Bi2 Pd4 Sr1 in P4₂/mnm, #136, (100) surface, slab thickness = 12.3 Å / hybrid DFT (HSE06) / calculated electronic band gap 0.0 eV
SrNi4SbAs2 in P4/mmm / hybrid DFT (HSE06) / DOS near EF (about ±0.4 eV) 0.525 states/eV per atom
Bi1 Cu3 O4 in Pm3̄n, #223, S at the O position, 1-in-16 replacement / hybrid DFT (HSE06) (remark: doubtful: it includes the strain energy of another functional's geometry) / substitution energy 1.5 eV
Ag1 P1 Sr1 in P6₃/mmc, #194, (112̄0) surface, slab thickness = 8.7 Å / HISS / CBM depth below vacuum 2.8 eV